## CaPtZn2 (P4/mmm)
HSE06 results
theoretical E_g: 0.00 eV

## HfN4NbW2 (No. 156)
HSE06 results
theoretical E_g: 0.00 eV

## AlAuHf (No. 194)
PBEsol results
ΔE_f: -0.57 eV per atom

## BaBiFSr (No. 129)
r²SCAN results
remark: doubtful
electron effective mass m*: 1.05 m₀

## MoNbPd (No. 129)
rMS-RPBEl results
ΔE_f: -0.22 eV per atom

## Al2GaInN2Sb2 (No. 6)
PET-OMAD-S (machine-learned potential) results
VRH shear modulus G: 32.85 GPa
VRH-averaged elastic modulus E: 86.90 GPa
Voigt-Reuss-Hill Poisson ratio ν_VRH: 0.323
v_L (polycrystal): 4.799 km s⁻¹
v_t (polycrystal): 2.456 km s⁻¹
elastic-constant Debye temperature T_D: 304.7 K

## Ga3O14Si2TaZn3 (No. 150)
SevenNet-0 (machine-learned potential) results
lowest zone-center optical phonon frequency (negative if imaginary): -116.0 1/cm

## MgPd2Zr (No. 123)
PBEsol results
ab-plane ρ × λ: 9.170 10⁻¹⁶ Ω m²
c-axis resistivity–mean free path product: 8.765 10⁻¹⁶ Ω m²

## MoMnFeAl (P4mm), +2.4% biaxial strain in the (100) plane
MACE-MPA-0 (machine-learned potential) results
V/N: 13.1 Å3/atom

## BrCl4IRb2Th (No. 8)
r²SCAN results
lowest zone-center optical phonon frequency (negative if imaginary): 21.88 1/cm

## Mg3ScY2 (No. 123)
rSCAN results
remark: doubtful: it includes the strain energy of another functional's geometry
ΔE_f: -0.10 eV per atom

## CGeSi2 (No. 31)
r²SCAN results
V/N: 14.8 Å3/atom